First-principles data

1. (101) face of alpha-cristobalite SiO2 carrying 4.9 hydroxyls per square nanometre as single silanols, C atom (in a molecule with no bond to the surface; bonded to 3 H and C) of intact adsorbed acetic acid, coverage 0.61 per nm²: r2SCAN+rVV10 r(C-H) 1.09 angstrom, carbon–carbon bond length 1.49 angstrom, height h above the top non-H atom of the adsorbate-free slab 2.4 angstrom
2. clean Si(100)-p(2×2) with buckled dimers, C atom (bonded to 3 H and N; one of 3 alike) of intact adsorbed NMe3, coverage 0.85 per nm²: r2SCAN+rVV10 r(C-H) 1.09 angstrom, r(C-N) 1.49 angstrom, height h above the top non-H atom of the adsorbate-free slab 2.3 angstrom
3. clean Ru(0001), C atom (in C6H14NSi; bonded to H, N and 2 C; one of 2 alike) of reacted SiH3(NiPr2) (split into C6H14NSi (on Ru) and 3 × H (on Ru)), coverage 0.99 per nm²: r2SCAN+rVV10 (remark: other products may be lower) r(C-H) 1.09 angstrom, r(C-N) 1.47 angstrom, carbon–carbon bond length 1.53 angstrom, height h above the top non-H atom of the adsorbate-free slab 4.4 angstrom
4. clean (-111) face of HfO2 in the monoclinic phase, C atom (bonded to 3 H and Si; one of 2 alike) of intact adsorbed SiMe2(NMe2)2, coverage 0.76 per nm²: r2SCAN+rVV10 (remark: at best metastable, as a reacted form is lower) r(C-H) 1.09 angstrom, r(C-Si) 1.85 angstrom, height h above the top non-H atom of the adsorbate-free slab 2.4 angstrom
5. β-Si3N4(0001) with 6.0 NH2 and 6.0 NH per nm², C atom (in a molecule with no bond to the surface; bonded to H and 2 O) of intact adsorbed HCOOH, coverage 0.67 per nm²: r2SCAN+rVV10 r(C-H) 1.10 angstrom, length of the shortest carbon–oxygen bond 1.22 angstrom, longest C–O bond length 1.31 angstrom, height h above the top non-H atom of the adsorbate-free slab 2.7 angstrom
6. α-Al2O3 (0001) (hydroxylated, bridging OH: 15.3 nm⁻²), C atom (in C9H21O3Ti; bonded to H, O and 2 C; one of 3 alike) of the adsorbed product of the step O-H* + Ti(OiPr)4 → O-Ti(OiPr)3* + iPrOH, coverage 0.73 per nm²: r2SCAN+rVV10 (remark: the product may have lower forms) r(C-H) 1.10 angstrom, r(C-O) 1.42 angstrom, carbon–carbon bond length 1.52 angstrom, height h above the top non-H atom of the adsorbate-free slab 3.3 angstrom
7. clean Mo(110), C atom (in C6H5S; bonded to H and 2 C, and to Mo of the surface; C-C 1.43 to 1.46 Å, C-surface Mo 2.23 Å; one of 2 alike) of reacted PhSH (split into C6H5S (on Mo) and H (on Mo)), coverage 0.89 per nm²: r2SCAN+rVV10 (remark: other products may be lower) r(C-H) 1.08 angstrom, height h above the top non-H atom of the adsorbate-free slab 2.3 angstrom